Task: estimate the r2SCAN+rVV10 on r2SCAN geometries result for cleavage through a sheet of Hf on Rh sites in the (111) plane of Rh (Fm-3m) (4.0 Hf per nm² or 1 per 4 primitive cells of the plane, neutral cell, cut between atomic planes 2.19 Å apart) (remark: the same calculation in r2SCAN missed its lab check; r2SCAN probably overstates the clean faces' magnetism).
Answer: change in relaxed ideal work of fracture per Hf atom (energy at the new surface minus that in the bulk, negative if embrittling) 0.06 eV and relative change in relaxed W_sep vs. the pure crystal 0.7 %

Q: What does PBEsol on rescaled r2SCAN geometries give for (111) cleavage through a layer of substitutional Hf on Co sites in Co1 Si2 (No. 225) (fluorite prototype, 2.05 Hf/nm² or 1 per 4 primitive cells in the plane, uncharged cell, cleavage between planes with d = 1.53 Å, Si outermost on both fracture surfaces) (remark: not checked against measurements)?
A: The change in relaxed ideal work of fracture per Hf atom (energy at the new surface minus that in the bulk, negative if embrittling) is -1.59 eV, the relative change in relaxed W_sep vs. the pure crystal is -15.2 % and the energy per unit cross-sectional area to cleave into two relaxed surfaces is 2.90 J m⁻².